Crystal, Space group, System, Theory, Result
trigonal Co-Ni compound CoNi2, P-3m1, -, r2SCAN, ρ 9.22 g/cm³; formation energy with respect to competing phases 22 meV atom⁻¹; crystal binding energy relative to isolated atoms 4.67 eV/atom; N(E_F) 1.02 per eV per atom
rhombohedral Hf2BBi2, R-3m, -, r2SCAN, V/N 24.6 Å3/atom
Li6MgTe4, P63mc, -, r2SCAN, enthalpy of formation -1.10 eV/atom
tetragonal Sc-Ni compound ScNi3, P-4m2, -, r2SCAN, V/N 12.8 Å3/atom
Tl2WO4, P-3m1, (11-22) surface, r²SCAN+rVV10, surface energy 0.31 J/m²
triclinic potassium iron cobalt arsenide K3Fe2Co10As36, P-1, -, r2SCAN, ρ 6.83 g/cm³; formation energy with respect to competing phases 22 meV atom⁻¹; crystal binding energy relative to isolated atoms 3.48 eV/atom; N(E_F) 0.21 per eV per atom
monoclinic GdAs31Te16Se32, Cm, -, r²SCAN+rVV10, V/N 26.3 Å3/atom
triclinic magnesium scandium indium sulfide Mg4Sc5In3S16, P1, -, HSE06, computed minimum direct band gap 1.86 eV; computed SOC-corrected band gap 1.83 eV